Formula	Space group	Case	Theory	Remark	Substitution energy [eV]
Na2TlPO4	I-42m	S substituting for O, 1 in 16	DFT-LDA	doubtful: it includes the strain energy of another functional's geometry	3.09
InGa2P2As	Pmm2	S_As defect (next to 4 Ga), sublattice concentration 1/4	r²SCAN	doubtful	0.51
K3Ag2F7	Ccce	Au substituting for Ag, 1 in 4	SevenNet-0 (machine-learned potential)	-	0.61
AlB2-type NbB2	P6/mmm	Y_Nb defect, sublattice concentration 1/8	HSE	doubtful: it includes the strain energy of another functional's geometry	0.28